crystal  symmetry  functional  calculated energy gap [eV]
NaCaGeO3(OH)  P2_1, #4  HSE06  5.64
NaCuCo2F8  Cmmm  HSE06  0.52
ScZn17Al  R3m, #160  r2SCAN  0.00
CsHf2Br9  P2/c, #13  HSE06  4.12
Ba2ZnGa4Ge3  P-4m2, #115  r2SCAN  0.00
RbKCdO2  I4mm  HSE06  3.04
Ba2AgGaSe5  Cmc2_1, #36  r²SCAN+rVV10  0.36
Rb3TlNp2Se6  C2/m  HSE06  1.24
La4Ag2In5  P2/m, #10  r2SCAN  0.00
Ga2PoSe2  I4_1md, #109  r²SCAN+rVV10  1.68
ordered CoBr1.5Cl0.5  Pmm2, #25  HSE06  3.64
Sc6RhBi2  P-62m, #189  r2SCAN  0.00